According to transition-state theory on r2SCAN+rVV10, the etch step (*O)SiF3 + ClF3(g) → *OClF2 + SiF4(g) (ClF3 breaking the last Si-O back bond; once the site has reacted with 2 HF) on a-SiO2 (4.1 F/nm²) (initial d(Si-F) = 1.56, 1.57, 1.57 Å and d(Si-O) = 1.60 Å at the reacting Si, 1.60 Å bond broken, cell area 1.45 nm²) (remark: this method missed its lab check on barriers; a lower path may exist; one patch of a glass that a learned potential made; one site of one small amorphous model; the surface is metastable, as it has a lower form) has a common logarithm of the rate in s⁻¹ per empty site for crossing the barrier from the gas at 1 Torr and 25 °C of -12.2, a common logarithm of the rate in s⁻¹ per empty site for crossing the barrier from the gas at 1 Torr and 250 °C of -7.2, a common logarithm of the rate in s⁻¹ per empty site for crossing the barrier from the gas at 1 Torr and 600 °C of -4.3, a decadic logarithm of the barrier-crossing rate constant in s⁻¹ from the adsorbed state at 25 °C of -8.2, a decadic logarithm of the barrier-crossing rate constant in s⁻¹ from the adsorbed state at 250 °C of -0.2 and a decadic logarithm of the barrier-crossing rate constant in s⁻¹ from the adsorbed state at 600 °C of 4.0.